Calculated properties

We ran PBEsol on Te substituting for S (TeS) (site 1 of 2) in tetragonal Sc<sub>4</sub>SiS<sub>3</sub> (I4/mmm, tetragonal) (sublattice concentration 1/12) and found that its DOS near E<sub>F</sub> (about ±0.4 eV) is 0.376 states/eV per atom.

We ran LDA on Mg4Rh7As6 (Im-3m) and found that its DOS near E<sub>F</sub> (about ±0.4 eV) is 0.355 states/eV per atom.

We ran r2SCAN on Fe4PdPtNi10 (P2/m) and found that its DOS near E<sub>F</sub> (about ±0.4 eV) is 0.656 states/eV per atom, its near-E<sub>F</sub> spin polarization is -58.05 %, its largest on-site spin moment is 3.227 μ_B and its ΔE<sub>mix</sub> vs. Pbam Fe<sub>2</sub>PdNi<sub>5</sub> and Pbam Fe<sub>2</sub>PtNi<sub>5</sub> is 0.056 meV atom⁻¹.

When neutral Ta on the Ga site (TaGa) in trigonal Hf<sub>3</sub>Ta<sub>2</sub>Ga<sub>3</sub> (P-31m, trigonal) (periodic cell with 48 atoms) is calculated with PBEsol, the DOS near E<sub>F</sub> (about ±0.4 eV) is 0.559 states/eV per atom.